Computed values

[r2SCAN] corundum (aluminium oxide), Ge substitutional on Al paired with a Ge substitutional on Al (remark: some electrons of Ge_Al–Ge_Al(-4) may be the host's own): metastable (4-/3-) charge transition level above the VBM = 7.13 eV
[HSE06] boron nitride [F-43m], Mg substitutional on B paired with the H interstitial: metastable acceptor ionization energy (1-/0) = 5.53 eV, metastable (1-/0) charge transition level below the CBM = 0.27 eV, metastable (2-/1-) charge transition level above the VBM = 4.05 eV, metastable (2-/1-) charge transition level below the CBM = 1.74 eV
[r2SCAN] Ti3Si [P42/n], (100) surface, ending in Ti over Si and Ti: Δz of surface Ti (positive away from the slab center) = -0.17 angstrom
[r2SCAN] In7GaO12 [C2/c], (21-1) surface, ending in 3 O over 2 O, from the bulk band edges: electron affinity = 5.14 eV